Calculated properties

Task: estimate the harmonic transition-state theory on RPBE//rev-vdW-DF2 result for the reaction Ir(EtCp)* → Ir(cyclo[C(CHCH3)CHCHCHCH])* + H* on Ir(111).
Answer: log10 of the rate constant of the forward reaction in s⁻¹ at 200 °C 4.0, log10 of the rate constant of the forward reaction in s⁻¹ at 300 °C 5.5, log10 of the rate constant of the forward reaction in s⁻¹ at 400 °C 6.6 and log10 of the site-normalized backward rate constant in s⁻¹ at unit coverages, 300 °C 10.7

Q: What does harmonic transition-state theory on rev-vdW-DF2 give for the reaction SiH3F* → SiH2F* + H* on Ni/Si-terminated NiSi(111) (remark: this method missed its lab check on barriers; no saddle was found on the path)?
A: The log10 of the rate constant of the forward reaction in s⁻¹ at 200 °C is 11.0, the log10 of the rate constant of the forward reaction in s⁻¹ at 300 °C is 11.3, the log10 of the rate constant of the forward reaction in s⁻¹ at 400 °C is 11.5, the log10 of the site-normalized backward rate constant in s⁻¹ at unit coverages, 300 °C is 2.0 and the log10 of the reaction probability per incident gas molecule at 300 °C is -1.2.

Q: What does harmonic transition-state theory on r2SCAN+rVV10//rev-vdW-DF2 give for the reaction Mo((CH3)3CN)2(N(CH3)2)2* → Mo((CH3)3CN)(N(CH3)2)2* + (CH3)3CN* on Mo(110) precovered with 4.6 NH per nm² (periodic surface cell of 1.75 square nanometres) (remark: the same calculation in rev-vdW-DF2 missed its lab check on clean surfaces' barriers; may be too fast, as any rise to the separated fragments isn't counted)?
A: The log10 of the rate constant of the forward reaction in s⁻¹ at 200 °C is 6.8, the log10 of the rate constant of the forward reaction in s⁻¹ at 300 °C is 8.0, the log10 of the rate constant of the forward reaction in s⁻¹ at 400 °C is 8.8 and the log10(reaction probability per collision from the gas) at 300 °C, site blocking by the layer ignored is 0.0.

Task: estimate the harmonic transition-state theory on r2SCAN+rVV10//rev-vdW-DF2 result for the reaction TiCpCl2* → TiCl2* + (Cp)* on N/Ti-terminated TiN(100) (remark: the same calculation in rev-vdW-DF2 missed its lab check on barriers; DFT didn't follow the whole path).
Answer: log10 of the rate constant of the forward reaction in s⁻¹ at 200 °C 1.7, log10 of the rate constant of the forward reaction in s⁻¹ at 300 °C 3.8, log10 of the rate constant of the forward reaction in s⁻¹ at 400 °C 5.3 and log10 of the site-normalized backward rate constant in s⁻¹ at unit coverages, 300 °C 11.0